Simulation summary

h-BN, H incorporated on the N sublattice (H_{N}) by G₀W₀@r2SCAN + r2SCAN+rVV10 relaxation energies (remark: the host's gap may be too narrow; not converged with the cell's size; not checked against measurements) => E(−1/0) - E_VBM 5.45 eV
monoclinic HfO₂ (#14), Se incorporated on the O sublattice (Se_{O}), O site with Hf coordination number 3 and average bond distance 2.08 Å, supercell moment 0 μB for charge +4, 1 μB for charge +3, metastable atomic arrangement for charge +4 by DD-r2SCAN (remark: it has rearranged away from the named sites; one charge is never the lowest (negative U)) => E(+3/+4) - E_VBM 2.18 eV, E_CBM - E(+3/+4) 4.40 eV